Computed values

Formula	Case	Method	Remark	κL (300 K, defect IFC perturbation only) [W/mK]
3C-SiC	Cr substituting for C (Cr_C), Q = +1 e, N_unpaired = 3, Cr shifted off the lattice site (quasi-interstitial with adjacent vacancy), free-carrier scattering omitted, N_defect = 1 x 10^20 cm^-3	HSE06 (partly with r2SCAN force constants) + T-matrix and Boltzmann transport	the same calculation in r2SCAN missed its lab check on dopants that give free carriers; the defect's scattering is probably a little low; leaves out scattering by the defect's spin or reorientation; may not be converged in the phonon mesh	209